DFT results

| formula | space group | system | theory | remark | result |
|---|---|---|---|---|---|
| vapor-phase conversion of IrH(CO)3 into IrH2(CH3)(CO)3 via CH4 oxidative addition | - | - | transition-state theory with Eckart tunneling on PW6B95-D3(BJ)//ωB97X-D3(BJ) | the same calculation in ωB97M-V missed its lab check on rates; may be far slower at low pressure | decadic logarithm of the reaction rate constant in cm³ per molecule per second at 100 °C in the high-pressure limit -28.4; decadic logarithm of the reaction rate constant in cm³ per molecule per second at 200 °C in the high-pressure limit -25.1; decadic logarithm of the reaction rate constant in cm³ per molecule per second at 300 °C in the high-pressure limit -23.0; decadic logarithm of the reaction rate constant in cm³ per molecule per second at 400 °C in the high-pressure limit -21.4 |
| gas-phase HBr oxidative addition at the iridium center of [Ir(acac)(CO)2] affording [IrH(acac)Br(CO)2] | - | acac: acetylacetonate | transition-state theory with Eckart tunneling on ωB97M-V//ωB97X-D3(BJ) | this method missed its lab check on rates; may be far slower at low pressure | decadic logarithm of the reaction rate constant in cm³ per molecule per second at 100 °C in the high-pressure limit -20.9; decadic logarithm of the reaction rate constant in cm³ per molecule per second at 200 °C in the high-pressure limit -19.3; decadic logarithm of the reaction rate constant in cm³ per molecule per second at 300 °C in the high-pressure limit -18.2; decadic logarithm of the reaction rate constant in cm³ per molecule per second at 400 °C in the high-pressure limit -17.5 |
| β-Si3N4(0001) covered with NH2 (6.0 nm⁻²) and NH (6.0 nm⁻²) | - | band of the wag of NH2 bonded to Hf and Si (mixed with the Si-N stretch of NH2 bonded to Hf and Si; the 2nd highest in wavenumber of 3 such; one mode per cell) at the reacting site after the step N-HfCl3* + N2H4 → N-HfCl2(NHNH2)* + HCl (earlier: HfCl4 binds at N-H and loses Cl as HCl), 1.5 nm² cell | PBEsol | such values missed their lab check in r2SCAN+rVV10; the product may have lower forms | harmonic vibrational frequency 805 1/cm |
| (10-10) LaCl3 | - | ligand transfer Cl* + H(Me2amd) → Me2amd* + HCl (Me2amd = N,N'-dimethylacetamidinate), which hands Me2amd to a top La atom (originally bonded to 8 Cl), 1.96 nm² cell | transition-state theory on r2SCAN+rVV10 | this method missed its lab check on barriers; a lower path may exist; the products lie above the transition state | log10 of the rate of passing over the activation barrier in s⁻¹ per available site, gas reactant at 1 Torr, 350 °C -2.8; lg(k/s⁻¹) at 150 °C, reactant already adsorbed -7.2; lg(k/s⁻¹) at 250 °C, reactant already adsorbed -3.3; lg(k/s⁻¹) at 350 °C, reactant already adsorbed -0.7 |
| hydroxylated (0001) surface of wurtzite ZnO with 5.6 bridging OH groups per nm² | - | surface Zn atom (bonded to 3 O, and to C of the adsorbate; 1.0 Å below the adsorbate-free surface's top heavy atom) beside reacted GaEt3 (split into C4H10Ga (on O) and C2H5 (on Zn)), coverage 0.92 per nm² | PBEsol ΔSCF on r2SCAN+rVV10 geometries | its lab check passed, but had no case like this; the slab has an unscreened polarization field; the slab's own field lowers the top's lines by roughly 0.2 eV against the substrate's; its calibration, in a metal, may not carry over; other products may be lower | binding energy Eb of the zinc 2p3/2 level with respect to the vacuum level of the surface without adsorbates (calibrated to one measured line) 1023.97 eV |
| SiH2I2/Cu(100), clean surface | - | coverage 0.99 per nm², intact | r2SCAN+rVV10 | this method missed its lab check; at best metastable, as a reacted form is lower in r2SCAN+rVV10 | adsorption energy, negative when adsorption is favourable -1.52 eV |
| Si2 V1 | P6_222 | unsupported 1.9-nm-thick nanosheet with (0001) faces, made, 9 atomic layers | r²SCAN | this method missed its lab check on elements' work functions; magnetic here, unlike the bulk, perhaps spuriously | Φ 4.06 eV |
| amorphous InGaZnO_x (In/Ga/Zn molar ratio 1/3/6) | - | O atom (bonded to 1 Ga and 3 Zn; to 1 Ga and 2 Zn without the defect; 3.53 Å from the defect) at interstitial H (charge -1; as a hydroxyl; nearest metals Zn at 2.4 Å, In at 2.6 Å, Ga at 2.6 Å, Ga at 2.6 Å and Zn at 2.7 Å) | r²SCAN | not checked against measurements; a learned potential made the glass; metals trap two of the electrons, and in HSE06 such forms are almost never as stable as charge +1; without the cell's charged background, about 0.2 eV higher per unit of positive charge; with the core hole its sign may differ | O 1s binding energy shift in the initial-state approximation, relative to the O mean in the pristine film -0.30 eV; initial-state O 1s core-level shift (CLS) from the same atom's binding energy in the pristine structure -0.05 eV |
| isolated Zr atom on substrate-free single-layer h-BN with a 21.8° misorientation tilt boundary of pentagons and heptagons having homonuclear N-N bonds | - | at the transition state for passing through | r2SCAN+rVV10 | the highest hop lies on one face, not in the crossing | z (mid-plane of the sheet = 0) 1.84 Å; Bader charge of Zr 0.73 e; Hirshfeld-partitioned spin magnetization on Zr 1.80 μB; total spin magnetic moment 2 μB; shortest Zr-N distance 2.13 Å; shortest Zr-B distance 2.42 Å |
| Ru(0001) with 0.25 ML of O in hcp hollows, (2×2) | - | band of the C-C stretch of CH bonded to two C and Ru (mixed with the bend of CH bonded to two C and Ru; the highest in wavenumber of 4 such; 2 modes per cell) at the reacting site after the step RuCp2 → Ru(C5H5)* + C5H5*, 1.0 nm² cell | rev-vdW-DF2 | another conformer than in r2SCAN+rVV10; the product may have lower forms | ⟨d⟩ of the stretching bonds 1.435 Å |
| rutile-structured SnO2(110) after surface fluorination to 9.3 F/nm² | - | reaction Sn* + 4 F* + HNMe2(g) → Sn vacancy + SnF3(NMe2)(g) + HF(g) at a top Sn atom (originally bonded to 5 O and 1 F), 1.29 nm² cell | r2SCAN+rVV10 | this method missed its lab check on which materials etch; sensitive to the slab's thickness | net reaction energy per atom removed 6.28 eV |
| the reaction SiH3CH3* → CH3* + SiH3* on Si-terminated CoSi2(111) precovered with 3.6 CO per nm² | - | 1.12 nm² cell | r2SCAN+rVV10//rev-vdW-DF2 | the same calculation in rev-vdW-DF2 missed its lab check on clean surfaces' barriers | energy barrier for the surface reaction from the adsorbed initial state 1.62 eV; ETS − E(separately adsorbed products) 2.29 eV; apparent activation energy relative to the gas-phase reactant 1.27 eV; TS energy shift, covered minus clean surface, gas-referenced -0.11 eV |
| amorphous-phase La2O3 | - | reaction La-O + H2 → La-H + H-O of one molecule with one La-O bond, at one 2.41 Å bond picked as typical, with the attacked La bonded to 7 O, and the leaving O to 3 La at angles of 104° and 122° to the bond, at the transition state | r2SCAN+rVV10 | a learned potential made the glass; other bonds change too; the attacked bond doesn't fully break; the product is barely a minimum | imaginary frequency ωi of the unstable mode in an otherwise rigid glass 52 1/cm; distance between the attacked La and the leaving O 2.62 Å; separation between the La under attack and the incoming molecule's attacking H 2.66 Å; attacking hydrogen–transferred hydrogen separation 1.05 Å; distance between the leaving-group oxygen and the transferring hydrogen 1.18 Å |
| (101) surface of α-cristobalite (SiO2) with 4.9 F nm⁻² | - | recoil ejection of SiF from the surface, kick 50° from the outward normal at a random open azimuth to the group SiF as a whole, which has 3 Si-O bonds to the surface and whose Si lies 1.45 Å below the highest atom, 1.63 nm² cell at 0 K, one trajectory after a recoil of 29.55 eV | r2SCAN molecular dynamics | - | change in potential energy ΔU at t = 90.76 fs 17.60 eV |
| low-density a-InGaZnO4 (ρ = 5.24 g/cm³) | - | O atom (of those within 4 Å) whose 1s level changes most at an O vacancy holding one H (charge -1; with two electrons trapped on metals) | HSE06 on r2SCAN geometries | such values missed their lab check; a learned potential made the glass; some sites may ionize in a larger cell; some sites include a lasting rearrangement of the glass; most sites are probably less stable than at charge +1 | mean magnitude of the ¹⁷O quadrupolar coupling constant C_Q over the 4 sites coordinated by 2 In and 1 Ga 5.33 MHz; mean magnitude of the ¹⁷O quadrupolar coupling constant C_Q over the 4 sites coordinated by 2 In and 2 Zn 2.62 MHz; ⟨abs(C_Q)⟩ of ¹⁷O over 5 sites bonded to 1 In, 1 Ga and 1 Zn 5.02 MHz |
| clean GaN(10-10) | - | reaction H2S → SH* + H* (dissociative adsorption), 0.99 nm² cell | r2SCAN+rVV10 | not checked against measurements | reaction energy ΔE, separated reactants → product -2.86 eV |
| amorphous In-Ga-O with In:Ga = 2:1 | - | O atom (neighbours Ga at 1.98 Å (which has 5 O), In at 2.11 Å (6 O), In at 2.16 Å (6 O), In at 2.19 Å (6 O)), defect-free, quenched sample 5, 1 eV broadening, energy scale calibrated to ZnO's measured peak | LAK with a full core hole on r2SCAN geometries | not checked against measurements; a learned potential made the glass | absolute height of the 1st of 3 peaks in the oxygen K-edge absorption spectrum 1.26 Mb; maximum cross-section σ_max of O K-edge absorption peak 2 of 3 0.76 Mb; oxygen K-edge X-ray absorption cross section at peak 3 of 3 0.71 Mb |
| 4H-SiC | - | titanium–carbon defect pair (Ti(Si)–C(Si)), 4H polytype, charge -1, spin 1/2, on the quasi-cubic site of Si and the quasi-cubic site of Si, about C1 symmetry, nucleus: Si with 4 C at 1.83 to 1.90 Å, 3.15 Å from the atom with the most spin | DD-PBE0 on HSE06 geometries | - | spin density integrated over the atom's Voronoi cell 0.010 electrons |
| amorphous Ga-Zn oxide (Ga:Zn = 1:2) | - | Zn atom (bonded to 4 O; to 5 O without the defect; 3.29 Å from the defect) at an O vacancy (charge +2; the missing O was bonded to 1 Ga and 3 Zn; nearest metals Zn at 2.1 Å, Zn at 2.3 Å, Zn at 2.5 Å, Ga at 3.1 Å and Zn at 3.3 Å) | r²SCAN | not checked against measurements; a learned potential made the glass; includes a lasting rearrangement of the glass; without the cell's charged background, about 0.2 eV higher per unit of positive charge; with the core hole its sign may differ | Zn 1s binding energy shift in the initial-state approximation, relative to the Zn mean in the pristine film 0.36 eV; initial-state Zn 1s core-level shift (CLS) from the same atom's binding energy in the pristine structure 0.33 eV |
| AuAl2 | Fm-3m | Cr on Al's site | r²SCAN | not checked against measurements | solution energy of Cr relative to bulk Cr and bulk Al 1.31 eV |
| α-Al2O3 | - | interstitial tungsten atom, net spin 2 μB at charge +2 and 1 μB at charge +1 | r²SCAN | this method missed its lab check | E(+/2+) - E_VBM 4.71 eV; E_CBM - E(+/2+) 2.44 eV |
| Ga-site vacancy near the interface of Al2O3 on GaAs(001) terminated by Ga | - | 9.0 Å into the GaAs from interface 2, the lower cation-terminated (001) face of GaAs against Al2O3, at a site bonded to 4 As | HSE06 | one site in one model | total spin magnetization in charge state -1 2 μB; minimum As–As distance across the vacancy (q = -1) 3.56 Å; largest Hirshfeld atomic magnetic moment, on As, in charge state -1 0.47 μB |
| amorphous InGaZnO_x (In/Ga/Zn molar ratio 2/1/1) | - | O atom (bonded to 2 In and 1 Ga; 2.51 Å from the defect) at an O vacancy holding one H (charge -1; as H on metal; the missing O was bonded to 1 In, 1 Ga and 1 Zn; nearest metals Ga at 1.5 Å, In at 1.9 Å, Zn at 2.4 Å, Ga at 3.4 Å and Ga at 3.6 Å) | r²SCAN | such values missed their lab check; a learned potential made the glass; it may ionize in a larger cell; metals trap two of the electrons, and in HSE06 such forms are almost never as stable as charge +1 | ¹⁷O C_Q 2.54 MHz; quadrupole asymmetry parameter η 0.64 |
| amorphous InGaZnO_x (In/Ga/Zn molar ratio 4/1/1) | - | O atom (bonded to 2 In and 2 Zn at 1.97 to 2.29 Å), defect-free, quenched sample 5 | HSE06 on r2SCAN geometries | such values missed their lab check; a learned potential made the glass; the sign means little, as η is near 1 | ¹⁷O C_Q 1.98 MHz |